crystal; space group; case; method; remark; result
C3H6KO7P(001); #19; top layer H, then a half-occupied layer of H, O (out of CO), H, C (out of CO), a half-occupied layer of H and CP; r2SCAN+rVV10; -; surface energy σ 0.29 J/m2
S4ScTa; #12; -; r2SCAN+rVV10; -; "E_exf 19.3 meV Å⁻²; exfoliation energy 71 meV/atom; exfoliation energy E_exf referenced to a more stable stacking sequence 19.7 meV Å⁻²; single-layer ionization energy (IE) 6.39 eV"
CeHf3O8; P-1; Hf vacancy, site 2i at 0.23 0.71 0.99; r2SCAN with HSE06 band edges; further charges may be stable; "(−/4−) transition level above the valence band 1.77 eV; (−/4−) transition level below the conduction band 2.15 eV"
CuO6Y3; #2; chlorine incorporated on the oxygen sublattice (Cl_O), site 2i at 0.15 0.29 0.39; r2SCAN with HSE06 band edges; -; "(+/0) donor level above the valence band 1.35 eV; (+/0) donor level below the conduction band 0.90 eV"
F3GaH3N(120); #39; top layer a half-occupied layer of H4F2, then N, from the bulk band edges; r2SCAN+rVV10; -; electron affinity 2.97 eV
Co2MnGe0.5Ga0.5; #225; randomly substituted solid solution; DFT (r2SCAN); -; formation energy -0.26 eV atom⁻¹
Aurivillius-phase Bi2O9W2; #60; chlorine incorporated on the oxygen sublattice (Cl_O), site 8d at 0.09 0.47 0.99, in the growth that favours it most; r2SCAN with HSE06 band edges; -; defect formation energy at mid-gap 1.15 eV
CuAu-ordered AlGaN2; -; aluminum interstitial (Al_i); r2SCAN with HSE06 band edges; further charges may be stable; "number of unpaired electrons per defect of charge +3 0.00; number of unpaired electrons per defect of charge +2 1"